Calculated properties

Task: estimate the ωB97X-D3(BJ) result for the reactant complex of the gas-phase ligand exchange SiHCl3 + AlI3 → SiHCl2I + AlClI2 (singlet).
Answer: r(Al–Cl) for the bond made in the reaction 2.48 Å and MBO(Al–Cl) for the bond formed during the reaction 0.42

Q: What does ωB97X-D3(BJ) give for the encounter complex in the gas-phase protolytic reaction of Al(CH3)2Cl with HCOOH yielding Al(HCOO)(CH3)2 and HCl (spin multiplicity 1)?
A: The Al–Cl separation for the bond that undergoes scission in the reaction is 2.22 Å, the bond order (Mayer) of the Al–Cl bond broken on going from reactants to products is 0.83, the H–O separation for the bond that undergoes scission in the reaction is 1.01 Å, the bond order (Mayer) of the H–O bond broken on going from reactants to products is 0.83, the r(Al–O) for the bond made in the reaction is 1.94 Å and the MBO(Al–O) for the bond formed during the reaction is 0.50.

Q: What does ωB97X-D3(BJ) give for the product complex of the gas-phase ligand exchange AlCl3 + Al(N(CH3)2)3 → Al(N(CH3)2)Cl2 + Al(N(CH3)2)2Cl (singlet)?
A: The Al–Cl separation for the bond that undergoes scission in the reaction is 4.36 Å, the bond order (Mayer) of the Al–Cl bond broken on going from reactants to products is 0.00, the Al–N separation for the bond that undergoes scission in the reaction is 1.96 Å, the bond order (Mayer) of the Al–N bond broken on going from reactants to products is 0.67, the r(Al–N) for the bond made in the reaction is 1.92 Å and the MBO(Al–N) for the bond formed during the reaction is 0.72.

Task: estimate the ωB97X-D3(BJ) result for the product complex of the gas-phase ligand exchange SiHCl3 + AlH3 → SiH2Cl2 + AlH2Cl (singlet).
Answer: r(Al–Cl) for the bond made in the reaction 2.14 Å and MBO(Al–Cl) for the bond formed during the reaction 1.02